First-principles data

Task: estimate the HSE06-D3(BJ)//r2SCAN+rVV10 with a ωB97M-V cluster correction result for the reaction (O)2ZrCl2* + H2O → (O)2ZrCl(OH)* + HCl (co-reactant's ligand exchange; following O-H* + ZrCl4 → O-ZrCl3* + HCl and then O-H* + O-ZrCl3* → (O)2ZrCl2* + HCl; the grafted Zr is bonded to two O and one OH of the surface) on amorphous SiO2 with 4.1 OH per nm² (1.45 nm² cell) (remark: not checked against measurements; one patch of a glass that a learned potential made).
Answer: final-state energy with the by-product desorbed, referenced to the isolated reactants 0.42 eV, energy of reaction with all products still adsorbed, relative to the isolated reactants -0.05 eV and ΔE_des (gaseous product) 0.47 eV

Q: What does PBEsol at r2SCAN's lattice give for P on Si's site next to a vacancy of Si in 3C-SiC (F-43m) (3C polytype, charge 0, Cs symmetry) (remark: the ground state's spin is unsure)?
A: The shortest P–C bond length at the defect is 1.756 Å.